Calculated properties

We ran DFT (PBEsol) on AlN in Fm-3m (+1% biaxial strain in the (001) plane, other dimensions held) and found that its energy relative to the unstrained cell is 3.030 meV/atom and its mean in-plane stress, positive in tension is 5.814 GPa.

When rhombohedral SrLaPSe in R3m (-0.8% biaxial strain in the (0001) plane) is calculated with r2SCAN meta-GGA, the energy relative to the unstrained cell is 1.292 meV/atom and the mean in-plane stress, positive in tension is -0.881 GPa.

When LiNbO3-type MgTiO₃ in R3c (-1% uniaxial strain along [11-20]) is calculated with rigid-ion Morse (force field), the energy relative to the unstrained cell is 0.899 meV/atom and the uniaxial stress, positive in tension is -2.784 GPa.

We ran r2SCAN meta-GGA on rhombohedral NaSbSe₂ in R3̄m (+1.5% biaxial strain in the (11-20) plane, other dimensions held) and found that its energy relative to the unstrained cell is 3.272 meV/atom and its mean in-plane stress, positive in tension is 1.302 GPa.

When tetragonal Ga₃NP₂ in I4̄m2 (-2% uniaxial strain along [001]) is calculated with DFT (PBEsol), the energy relative to the unstrained cell is 2.293 meV/atom and the uniaxial stress, positive in tension is -1.965 GPa.

When orthorhombic SiS₂ (+1.5% uniaxial strain along [100]) is calculated with optPBE-vdW, the energy relative to the unstrained cell is 0.064 meV/atom and the uniaxial stress, positive in tension is 0.092 GPa.

We ran r2SCAN meta-GGA on rhombohedral indium gallium aluminum antimonide (In₃GaAlSb₅) in R3m (+4.5% shear strain between [0001] and [1-100]) and found that its energy relative to the unstrained cell is 4.587 meV/atom and its shear stress is 0.985 GPa.

We ran r2SCAN meta-GGA on YSc2InN4 in Pmm2 (+1% biaxial strain in the (010) plane) and found that its energy relative to the unstrained cell is 2.680 meV/atom and its mean in-plane stress, positive in tension is 3.563 GPa.

When tetragonal intermetallic VRhZn in P4/nmm (-3% biaxial strain in the (001) plane) is calculated with HSE06 hybrid DFT, the energy relative to the unstrained cell is 25.10 meV/atom and the mean in-plane stress, positive in tension is -10.03 GPa.

We ran MACE-MPA-0 (machine-learned potential) on ScAlN2 in R-3m (+4.5% shear strain between [1-100] and [11-20]) and found that its energy relative to the unstrained cell is 9.825 meV/atom and its shear stress is 6.983 GPa.

We ran MACE-MPA-0 (machine-learned potential) on K3NaMoWO8 in P3m1 (+1% uniaxial strain along [11-20], other dimensions held) (remark: doubtful: the cells may differ in a second way, such as a distortion that only some of them made, so their differences needn't come from the stated change) and found that its energy relative to the unstrained cell is -0.821 meV/atom and its uniaxial stress, positive in tension is -0.177 GPa.

When alpha-GaN (+3% biaxial strain in the (10-10) plane) is calculated with GFN1-xTB (tight binding), the energy relative to the unstrained cell is 13.76 meV/atom and the mean in-plane stress, positive in tension is 5.423 GPa.

We ran r2SCAN meta-GGA on orthorhombic Ga₂AlP₂As in Imm2 (+2% biaxial strain in the (010) plane) and found that its energy relative to the unstrained cell is 9.194 meV/atom and its mean in-plane stress, positive in tension is 3.491 GPa.

We ran MACE-MPA-0 (machine-learned potential) on VRh3 in Pm-3m (-1.5% uniaxial strain along [111]) and found that its energy relative to the unstrained cell is 4.332 meV/atom and its uniaxial stress, positive in tension is -6.668 GPa.

We ran r2SCAN meta-GGA on tetragonal copper indium aluminum selenide (Cu₂InAlSe₄) in I4̄ (-0.75% biaxial strain in the (001) plane) and found that its energy relative to the unstrained cell is 0.584 meV/atom and its mean in-plane stress, positive in tension is -0.550 GPa.

When delafossite ScCuO2 in R-3m (+1.5% biaxial strain in the (11-20) plane) is calculated with DFT (PBEsol), the energy relative to the unstrained cell is 5.851 meV/atom and the mean in-plane stress, positive in tension is 4.918 GPa.

We ran DFT (PBEsol) on InVO₄-V (-3% biaxial strain in the (001) plane) and found that its energy relative to the unstrained cell is 17.95 meV/atom and its mean in-plane stress, positive in tension is -9.074 GPa.

We ran HSEsol on trigonal In₂NP in P3m1 (+1.5% biaxial strain in the (0001) plane) and found that its energy relative to the unstrained cell is 4.760 meV/atom and its mean in-plane stress, positive in tension is 2.487 GPa.

We ran r2SCAN meta-GGA on RuIn3 in P42/mnm (-2.4% biaxial strain in the (110) plane) and found that its energy relative to the unstrained cell is 15.15 meV/atom and its mean in-plane stress, positive in tension is -4.641 GPa.

When rhombohedral Al₂PAs in R3̄m (+0.8% biaxial strain in the (0001) plane) is calculated with GFN1-xTB (tight binding), the energy relative to the unstrained cell is 0.666 meV/atom and the mean in-plane stress, positive in tension is 0.950 GPa.

We ran r2SCAN meta-GGA on AlBP2 in P-4m2 (+1% biaxial strain in the (001) plane, other dimensions held) and found that its energy relative to the unstrained cell is 2.468 meV/atom and its mean in-plane stress, positive in tension is 2.541 GPa.

We ran rVV10 on rhombohedral graphite (C) in R3̄m (+3.38% shear strain between [1-100] and [11-20]) and found that its energy relative to the unstrained cell is 13.70 meV/atom and its shear stress is 14.55 GPa.

We ran DFT-LDA on hexagonal RbBrF₂ in P6₃/mmc (+1% biaxial strain in the (0001) plane) and found that its energy relative to the unstrained cell is 0.274 meV/atom and its mean in-plane stress, positive in tension is 0.181 GPa.

When hexagonal diamond Si (+0.5% uniaxial strain along [0001]) is calculated with WC, the energy relative to the unstrained cell is 0.308 meV/atom and the uniaxial stress, positive in tension is 0.963 GPa.